First-principles data

Crystal; Case; Theory; Remark; Harmonic wavenumber [cm^-1]
α-cristobalite SiO2(101) with 4.9 single silanols per nm²; "band of the skeletal bend at CH bonded to two C (mixed with the C-C stretch of CH bonded to two C; skeletal bend at C bonded to two C and Si; the higher in wavenumber of 2 such; one mode per cell) at the reacting site after the step O-H* + SiPh(OMe)3 → O-SiPh(OMe)2* + MeOH, 1.6 nm² cell"; PBEsol; "such values missed their lab check in r2SCAN+rVV10; the product may have lower forms"; 989